DFT results

compound & system & functional & remark & result \\
\hline
(001)Si/SiO$_{2}$ structure at 1.5% equibiaxial compressive strain & O atom (bonded to 2 Si at 1.55 to 1.70 Å with an angle of 173°; 3.2 Å from the defect's centre; 5.7 Å into the amorphous SiO2 from the interface) at interstitial H (charge -1; 5.1 Å into the amorphous SiO2 from the interface) in a stack & HSE06 ΔSCF & atoms' shifts narrowly missed their lab check; one small model of the interface & XPS binding-energy shift of O 1s from the same atom's defect-free value -2.37 eV \\
Si$_{0.5}$Ge$_{0.5}$(001) channel strained to Si with HfO$_{2}$/SiO$_{2}$ as gate dielectric & O atom (bonded to 2 Si at 1.65 to 1.66 Å with an angle of 160°; 2.8 Å from the defect's centre; 2.4 Å into the amorphous SiO2 from the Si0.5Ge0.5/SiO2 interface at the channel's upper face) at a Si dangling bond (backed by one Ge, one O and one Si) with added OH (charge 0; 0.2 Å into the amorphous SiO2 from the Si0.5Ge0.5/SiO2 interface at the channel's upper face) in a stack & PBEsol ΔSCF on HSE06 geometries & atoms' shifts narrowly missed their lab check; one small model of the interface; the alloy is an ordered stand-in & shift in the oxygen 1s binding energy from its average in the interior of the amorphous SiO$_{2}$ on the channel's upper face in the structure without the defect 0.27 eV; initial-state part of the O 1s shift relative to the mean line inside the amorphous SiO$_{2}$ on the channel's upper face without the defect 0.47 eV; screening part of the O 1s core-level binding-energy shift vs. the average line in defect-free a-SiO$_{2}$ on the channel's upper face -0.20 eV \\
clean GaAs(110) surface & O atom (bonded to O, and to 2 Ga of the surface) of intact adsorbed O3, surface coverage 0.74 nm⁻² & PBEsol ΔSCF on r2SCAN+rVV10 geometries & not checked against measurements; at best metastable, as a reacted form is lower; a bond of the surface opens; less sure, as electrons probably drifted into a level that the hole pulls down & O 1s BE shift (reference: O attached to O in O$_{3}$ vapor) -5.13 eV \\
amorphous gallium-zinc oxide (1:5 Ga:Zn) & O atom (neighbours Ga at 1.91 Å (which has 4 O), Zn at 1.96 Å (4 O), Zn at 1.98 Å (3 O), Zn at 1.98 Å (3 O); 2.64 Å from the defect) at an O vacancy holding one H (charge +1; as H on metal; the missing O was bonded to 5 Zn; nearest metals Zn at 2.1 Å, Zn at 2.1 Å, Zn at 2.4 Å, Zn at 2.4 Å and Zn at 2.8 Å) & LAK ΔSCF on r2SCAN geometries & not checked against measurements; a learned potential made the glass; without the cell's charged background, about 0.2 eV higher per unit of positive charge & O 1s XPS binding energy shift vs. the mean over O atoms in the defect-free film 0.77 eV \\
amorphous Al2O3 on amorphous SiO2 & O atom (bonded to 3 Al at 1.74 to 1.84 Å; 2.1 Å from the defect's centre; 1.8 Å into the amorphous Al2O3 from the interface) at an O vacancy (charge 0; 0.5 Å into the amorphous Al2O3 from the interface) in a stack & PBEsol ΔSCF on HSE06 geometries & atoms' shifts narrowly missed their lab check; one small model of the interface & O 1s CLS vs. mean BE inside defect-free a-Al$_{2}$O$_{3}$ 0.15 eV; initial-state contribution to the O 1s core-level shift relative to the mean line position inside defect-free amorphous Al$_{2}$O$_{3}$ 0.20 eV; final-state term in ΔE$_{B}$(O 1s), taking the interior mean of the defect-free amorphous Al$_{2}$O$_{3}$ as zero -0.05 eV \\
amorphous In-Zn oxide (In:Zn = 1:1) & O atom (neighbours Zn at 1.90 Å (which has 4 O), Zn at 1.95 Å (4 O), Zn at 1.99 Å (4 O), In at 2.25 Å (5 O); 2.86 Å from the defect) at interstitial H (charge -1; as H on metal; nearest metals In at 1.8 Å, In at 2.7 Å, Zn at 2.9 Å, In at 2.9 Å and Zn at 3.5 Å) & HSE06 ΔSCF on r2SCAN geometries & not checked against measurements; a learned potential made the glass; the structure isn't a minimum in HSE06; usually not the lowest form at this charge; without the cell's charged background, about 0.2 eV higher per unit of positive charge & O 1s XPS binding energy shift vs. the mean over O atoms in the defect-free film -0.12 eV \\
m-phase HfO$_{2}$(001) on an amorphous SiO$_{2}$ layer & O atom (bonded to 1 H at 0.97 Å and 2 Si at 1.71 to 1.76 Å; bonded to the added H; 2.4 Å into the amorphous SiO2 from the interface) at interstitial H (charge +1; 3.3 Å into the amorphous SiO2 from the interface) in a stack & r2SCAN ΔSCF on HSE06 geometries & atoms' shifts narrowly missed their lab check; one small model of the interface; includes this model's interface dipole & O 1s core-electron binding energy (CEBE) minus its mean inside the monoclinic HfO$_{2}$ without the defect 5.57 eV \\
bare α-Al2O3(1-102) & O atom (bonded to H and C, and to Al of the surface) of intact adsorbed acetic acid, coverage 0.82 per nm² & r2SCAN ΔSCF on r2SCAN+rVV10 geometries & not checked against measurements; at best metastable, as a reacted form is lower & XPS chemical shift of O 1s vs. O bonded to H and C in the free AcOH molecule -1.56 eV; O 1s initial-state CLS relative to the O bonded to H and C in the free AcOH molecule 0.13 eV; final-state screening contribution to the O 1s XPS shift with respect to O bonded to H and C in gas-phase AcOH -1.69 eV \\
Si0.5Ge0.5(100), with OH on each dimer's Si and H on its Ge, on alternate sides of the row & O atom (bonded to Si and Ge of the surface) of reacted RuO4 (split into O2Ru (on Ge and Si), O (on Si) and O (on Ge and Si)), coverage 0.82 per nm² & HSE06 ΔSCF on r2SCAN+rVV10 geometries & not checked against measurements; one random arrangement of the alloy; other products may be lower & O 1s BE shift (reference: O attached to Ru in RuO$_{4}$ vapor) -4.49 eV \\
amorphous SiO2 on amorphous InGaZnO4 & O atom (bonded to 2 In at 2.07 to 2.11 Å and 1 W at 2.22 Å; bonded to the added W; 6.0 Å into the amorphous InGaZnO4 from the other interface) at W on Ga's site with added H (charge +4; 6.8 Å into the amorphous InGaZnO4 from the interface) in a stack & r2SCAN ΔSCF on HSE06 geometries & atoms' shifts narrowly missed their lab check; one small model of the interface; includes a wider rearrangement of the stack; an unsure alignment & XPS binding-energy shift of O 1s from the same atom's defect-free value 1.17 eV \\
a-In–Ga–Zn–O with cation ratio In:Ga:Zn = 3:1:1 & O atom (of a hydroxyl; neighbours In at 2.12 Å (which has 6 O), In at 2.28 Å (5 O); H at 0.984 Å; 0.98 Å from the defect) at interstitial H (charge -1; as a hydroxyl; nearest metals Ga at 2.4 Å, In at 2.5 Å, In at 2.6 Å, Ga at 2.9 Å and In at 3.1 Å) & HSE06 ΔSCF on r2SCAN geometries & a learned potential made the glass; it may ionize in a larger cell; metals trap two of the electrons, and in HSE06 such forms are almost never as stable as charge +1; includes a lasting rearrangement of the glass; without the cell's charged background, about 0.2 eV higher per unit of positive charge & O 1s XPS binding energy shift vs. the mean over O atoms in the defect-free film 0.16 eV \\
HfO$_{2}$($\bar{1}$11) (monoclinic, clean surface) & O atom (bonded to C) of intact adsorbed CO, surface coverage 0.76 nm⁻² & r2SCAN ΔSCF on r2SCAN+rVV10 geometries & not checked against measurements; less sure, as electrons probably drifted into a level that the hole pulls down & O 1s BE shift (reference: O attached to C in CO vapor) -1.90 eV; core-hole screening part of the O 1s CLS relative to O bonded to C in an isolated CO molecule -2.80 eV \\